First-principles data

* L10 PdAu: r²SCAN+rVV10 (remark: doubtful) electronic density of states near the Fermi level (within about 0.4 eV) 0.651 states/eV per atom
* cubic Pd [Fm-3m, cubic]: LDA (VWN) (remark: doubtful) electronic density of states near the Fermi level (within about 0.4 eV) 1.613 states/eV per atom
* Pb [Fm-3m]: GGA-PBEsol (remark: doubtful) electronic density of states near the Fermi level (within about 0.4 eV) 0.535 states/eV per atom
* B2 CoAl: LAK (remark: doubtful) electronic density of states near the Fermi level (within about 0.4 eV) 0.327 states/eV per atom
* tetragonal LiAg [P4/nmm, tetragonal], 4/4 superlattice: GGA-PBEsol electronic density of states near the Fermi level (within about 0.4 eV) 0.349 states/eV per atom
* rock-salt TiC: GGA-PBE electronic density of states near the Fermi level (within about 0.4 eV) 0.160 states/eV per atom
* orthorhombic ordered Sr0.5Ca0.5Ga4 [Cmmm, orthorhombic]: GGA-PBE electronic density of states near the Fermi level (within about 0.4 eV) 0.261 states/eV per atom, highest phonon frequency at q = 0 for the cell used in the calculation 232.8 cm-1, alloy formation enthalpy from the I4/mmm parent compounds SrGa4 and CaGa4 1.759 meV atom⁻¹
* cubic NbW3 [Fm-3m, cubic]: GGA-PBE electronic density of states near the Fermi level (within about 0.4 eV) 0.409 states/eV per atom